First-principles data

fcc Cu(111) / 1 atomic plane of bcc W(110) / fcc Cu(111) junction, films in order from the bottom, supercell of 9/7/9 surface cells, strained ≤ 1.7% to match, close-packed rows of each film at 7° then 7° to those of the film below, no misorientation between the two leads by r²SCAN (remark: an idealized interface) -> interfacial separation between W and the underlying Cu 2.22 Å, minimum Cu–W separation between W and the underlying Cu 2.60 Å
fcc Cu(111)–fcc Cu(111) contact with a bcc Mo(110) interlayer 2 monolayers thick, stacking sequence from the bottom, 10:8:10 surface-cell match, coherency strain at most 1.1%, relative azimuthal rotation of close-packed rows between neighbours 6° then 6°, twin relationship between the leads by r²SCAN (remark: an idealized interface) -> interfacial separation between Mo and the underlying Cu 2.26 Å, minimum Cu–Mo separation between Mo and the underlying Cu 2.63 Å
TiN(111) (B1, N-terminated)/Ir(111) (A1) heterojunction, sequence from the lowest layer up, 13:16 near-coincidence of surface cells, strains within 0.4%, 14° rotation between one crystal's close-packed rows and the next's by r²SCAN (remark: an idealized interface) -> interlayer spacing (between the lower TiN and the upper Ir) 1.87 Å, d_min(N–Ir) across the lower TiN/upper Ir interface 1.99 Å, d_min(Ti–Ir) across the lower TiN/upper Ir interface 2.94 Å
interface between bcc Mo(110) and CsCl-structured RhAl(110), bottom-to-top order, commensurate at 4:2 surface unit cells, ≤2.9% strain, close-packed directions aligned by r²SCAN (remark: an idealized interface) -> Mo–RhAl interlayer spacing (Mo bottom, RhAl top) 2.26 Å, shortest interfacial Mo–Al bond length, lower Mo to upper RhAl 2.73 Å, shortest interfacial Mo–Rh bond length, lower Mo to upper RhAl 2.73 Å
fcc Cu(111) / 3 atomic planes of hcp Ti(0001) / 7 atomic planes of N-terminated rock-salt TiN(111) / fcc Cu(111) junction, listed from the bottom up, matched at 13:9:9:13 surface cells, strained by up to 2.1%, each crystal's close-packed rows turned from the last one's by 14° then 0° then 14°, the two leads aligned by r²SCAN (remark: an idealized interface) -> interlayer spacing between the TiN and the upper Cu 1.75 Å, shortest N-Cu distance across the top TiN/Cu interface 1.91 Å, shortest Ti-Cu distance across the top TiN/Cu interface 2.75 Å
CsCl-type NiAl(110) / 4 atomic planes of W2N (fcc metal with ordered N in half of its octahedral holes)(001) / CsCl-type NiAl(110) junction, layers given from bottom to top, coincidence supercell of 3:2:3 surface cells, strain ≤ 3.7%, close-packed directions rotated by 11° then 11° from one crystal to the next by r²SCAN (remark: an idealized interface) -> interfacial separation between W2N and the overlying NiAl 2.32 Å, nearest-neighbor N-Al distance (shortest) across the upper W2N/NiAl interface 2.23 Å, nearest-neighbor N-Ni distance (shortest) across the upper W2N/NiAl interface 3.29 Å, nearest-neighbor W-Al distance (shortest) across the upper W2N/NiAl interface 2.65 Å, nearest-neighbor W-Ni distance (shortest) across the upper W2N/NiAl interface 2.44 Å
Ti-terminated rock-salt TiN(111) / C54 TiSi2(001) junction, order: bottom to top, matched surface cells: 7:3, maximum strain: 2.3%, rotation of close-packed rows from the preceding crystal's: 18°, axis convention: a < b < c by r²SCAN (remark: an idealized interface) -> interlayer spacing (between the lower TiN and the upper TiSi2) 2.27 Å, shortest N–Si distance across the lower TiN/upper TiSi2 interface 3.31 Å, shortest N–Ti distance across the lower TiN/upper TiSi2 interface 3.61 Å, shortest Ti–Si distance across the lower TiN/upper TiSi2 interface 2.46 Å, shortest Ti-Ti distance (between the lower TiN and the upper TiSi2) 2.67 Å
fcc Rh(111) / 7 atomic planes of Ta-terminated WC-type TaN(0001) / fcc Rh(111) junction, stacking sequence from the bottom, 16:13:16 surface-cell match, coherency strain at most 1%, relative azimuthal rotation of close-packed rows between neighbours 14° then 14°, twin relationship between the leads by r²SCAN (remark: an idealized interface) -> interlayer gap between the lower Rh and the TaN 2.24 Å, d_min(Rh-N) between the bottom Rh and the TaN 3.63 Å, d_min(Rh-Ta) between the bottom Rh and the TaN 2.46 Å
δ-Ni2Si(010) / 4 atomic planes of hcp Ru(0001) / δ-Ni2Si(010) junction, layers given from bottom to top, coincidence supercell of 2:11:2 surface cells, strain ≤ 2.3%, close-packed directions rotated by 1° then 1° from one crystal to the next by r²SCAN (remark: an idealized interface) -> interlayer spacing (between the lower Ni2Si and the Ru) 2.12 Å, shortest Si–Ru distance across the interface between the lower Ni2Si and the Ru layer 2.40 Å, shortest Ni–Ru distance across the interface between the lower Ni2Si and the Ru layer 2.44 Å
the hcp Ru(0001) / 1 atomic plane of rock-salt TiN(001) / hcp Ru(0001) junction, listed from the bottom up, matched at 16:11:16 surface cells, strained by up to 2.1%, each crystal's close-packed rows turned from the last one's by 4° then 4° by r²SCAN (remark: an idealized interface; a layer is distorted or partly rebuilt; a lower structure may exist) -> interlayer spacing between the TiN and the upper Ru 2.36 Å, shortest N-Ru distance across the top TiN/Ru interface 1.99 Å, shortest Ti-Ru distance across the top TiN/Ru interface 2.50 Å
the fcc Cu(111) / 7 atomic planes of Ta-terminated rock-salt TaN(111) / 3 atomic planes of bcc Ta(110) / fcc Cu(111) junction, listed from the bottom up, matched at 19:13:14:19 surface cells, strained by up to 3.9%, each crystal's close-packed rows turned from the last one's by 10° then 16° then 7°, the two leads aligned by r²SCAN (remark: an idealized interface) -> interlayer spacing at the Ta/top Cu interface 2.32 Å, shortest Ta–Cu bond length at the upper Ta/Cu interface 2.53 Å
the fcc Ir(111) / CsCl-type RhAl(110) junction, listed from the bottom up, matched at 15:8 surface cells, strained by up to 1.6%, close-packed rows parallel by r²SCAN (remark: an idealized interface) -> Ir–RhAl interlayer spacing (Ir bottom, RhAl top) 2.25 Å, shortest interfacial Ir–Al bond length, lower Ir to upper RhAl 2.54 Å, shortest interfacial Ir–Rh bond length, lower Ir to upper RhAl 2.68 Å